First-principles data

When FeCoGa [I4mm, no. 107] is calculated with HSE06, the calculated Eg is 0.00 eV.

When Rb2ZnAsH [P21/m, no. 11] is calculated with HSE06, the calculated Eg is 2.32 eV.

When K2LiV5O14·5H2O [P-1, no. 2] is calculated with r2SCAN, the calculated Eg is 2.61 eV.

When AgFeSi2O6 [C2/c] is calculated with HSE06, the calculated Eg is 3.32 eV.